Simulation summary

Crystal & Symmetry & System & Theory & Remark & Result \\
\hline
gallium nitride & - & silicon at the nitrogen position (Si$_{\mathrm{N}}$), net spin 0 μB at charge +5 and 1 μB at charge +4 & HSE06 hybrid DFT & it has rearranged away from the named sites; one charge is never the lowest (negative U); the same atoms are lower as another defect; an unsure charge correction & generalized coordinate change ΔQ, charge states +5/+4 5.81 amu^½ Å; maximum atomic displacement between charge states +5 and +4 0.56 Å \\
monoclinic HfO2 & P21/c & interstitial Mo, net spin 0 μB at charge +6 and 1 μB at charge +5 & HSE06 hybrid DFT & an unsure charge correction & generalized coordinate change ΔQ, charge states +6/+5 2.17 amu^½ Å; maximum atomic displacement between charge states +6 and +5 0.10 Å \\
β-silicon nitride & - & iridium at the silicon position (Ir$_{\mathrm{Si}}$), net spin 1 μB at charge -4 and 0 μB at charge -5 & HSE06 hybrid DFT & an unsure charge correction & generalized coordinate change ΔQ, charge states -4/-5 1.87 amu^½ Å; maximum atomic displacement between charge states -4 and -5 0.13 Å \\
alpha-Al2O3 & R-3c & Hf on Al's site, net spin 0 μB at charge -1 and 1 μB at charge -2 & HISS & - & generalized coordinate change ΔQ, charge states -1/-2 2.29 amu^½ Å; maximum atomic displacement between charge states -1 and -2 0.20 Å \\
4H-silicon carbide & P6$_3$mc & tungsten at the silicon position (W$_{\mathrm{Si}}$), on the quasi-cubic site of Si, net spin 1 μB at charge +1 and 2 μB at charge 0 & HSE06 hybrid DFT & - & generalized coordinate change ΔQ, charge states +1/0 0.86 amu^½ Å; maximum atomic displacement between charge states +1 and 0 0.06 Å \\
silicon & - & interstitial titanium atom (Ti$_{\mathrm{i}}$), net spin 2 μB at charge +2 and 3 μB at charge +1 & HSE06 hybrid DFT & this level is far from its measurements & generalized coordinate change ΔQ, charge states +2/+1 0.83 amu^½ Å; maximum atomic displacement between charge states +2 and +1 0.06 Å \\
O vacancy near the amorphous SiO$_2$/amorphous InGaZnO$_4$ interface & - & 1.6 Å into the amorphous SiO2 from interface 1, at a site bonded to 2 Si + 1 Zn & HSE06 hybrid DFT & one site in one model; one charge is only metastable; a nearby site is lower; a lower state of another sort isn't counted; this method missed its lab check; includes rebonding & offset ΔQ of the potential energy minima in the configuration coordinate diagram, +2/+1 26.0 amu^½ Å \\
IGZO & P2/m & indium monovacancy complexed with an oxygen monovacancy (V$_{\mathrm{In}}$–V$_{\mathrm{O}}$), with its cations ordered, on the In site with 6 O neighbours at a mean 2.19 Å and the O site with 3 In + 1 Zn neighbours at a mean 2.12 Å, net spin 2 μB at charge +1 and 1 μB at charge 0 & HISS & one charge is never the lowest (negative U) & generalized coordinate change ΔQ, charge states +1/0 3.69 amu^½ Å; maximum atomic displacement between charge states +1 and 0 0.22 Å \\
α-quartz SiO2 & P3221 & Be on Si's site, net spin 1 μB at charge -1 and 0 μB at charge -2 & r2SCAN meta-GGA & - & generalized coordinate change ΔQ, charge states -1/-2 1.21 amu^½ Å; maximum atomic displacement between charge states -1 and -2 0.07 Å \\